First-principles data

SrSnS2 (P21/m), (100) surface, 8.4 Å film; LDA; electron affinity 3.35 eV
Rb2TeO2F4, (110)-cut slab, ~10 Å slab cut parallel to the {10-10} planes of the hexagonal parent structure; HISS; electron affinity 1.81 eV
InGeS3 (C2/m), sheet, 1 layer; MS-PBEl; electron affinity 4.46 eV
monoclinic calcium titanium tungsten oxide (CaTi2WO8) (C2/m), (100) face, 10.5 Å thin film; HSE06; electron affinity 4.57 eV